Σ7 (321)[-111] symmetric tilt grain boundary in bcc W / r²SCAN (remark: not checked against measurements) / work of separation into two free surfaces: 5.10 J/m²
the Σ7 (321)[-111] symmetric tilt grain boundary in fcc Rh / r²SCAN (remark: not checked against measurements) / work of separation into two free surfaces: 4.01 J/m²
fcc Al Σ5 (430)/(100)[001] ATGB / r²SCAN (remark: not checked against measurements) / work of separation into two free surfaces: 1.59 J/m²
the Σ51 (551)[1-10] symmetric tilt grain boundary in fcc Ir / r²SCAN (remark: not checked against measurements; the cut leaves faces that lie above the crystal's plain ones) / work of separation into two free surfaces: 5.26 J/m²
the Σ25 (430)[001] symmetric tilt grain boundary in fcc Cu / PBEsol (remark: not checked against measurements; may depend on the cell's size) / work of separation into two free surfaces: 3.30 J/m²